Simulation summary

KAgZn2As2Se6(011) (I222) by DFT (r2SCAN) -> ionization potential (IP) 5.11 eV
HfSnS3(100) (P21/c) by r²SCAN+rVV10 -> ionization potential (IP) 5.32 eV
6H-SiC (P63mc), (11-20) surface by DFT (r2SCAN) -> ionization potential (IP) 5.59 eV; vs measured: SiC (phase not stated): ionisation energy 6.5 eV (approximate value)
cubic CdO2(100) (Pa-3) by DFT (r2SCAN) -> ionization potential (IP) 4.84 eV
CaO(0001) (P63/mmc) by DFT (r2SCAN) -> ionization potential (IP) 4.54 eV
ZrNb3O6(10-11) (R-3) by DFT (r2SCAN) -> ionization potential (IP) 4.33 eV
BaB2Se6 (Cmce), (001) surface by r²SCAN+rVV10 -> ionization potential (IP) 5.81 eV
RhIrSe3(001) (P21/c) by r²SCAN+rVV10 -> ionization potential (IP) 4.98 eV
Rb3ReO5 (P21), (10-1) surface by DFT (r2SCAN) -> ionization potential (IP) 3.80 eV
In5F12(110) (Im-3) by r²SCAN+rVV10 -> ionization potential (IP) 5.30 eV
CaMn4O5(120) (I-4) by r²SCAN+U -> ionization potential (IP) 3.91 eV
Tl2Ag2TeS(100) (P21/m) by r²SCAN+rVV10 -> ionization potential (IP) 4.33 eV